rev-vdW-DF2 predicts that breakdown of CH₃C already adsorbed on molybdenum (321) into CH₃* and adsorbed C (remark: not checked against measurements) has a reaction energy with each species adsorbed separately of -0.24 eV.
rev-vdW-DF2 gives the CHOH* fragmentation step giving CH* + OH* on an Ru(0001) slab (remark: not checked against measurements) a reaction energy with each species adsorbed separately of -1.23 eV.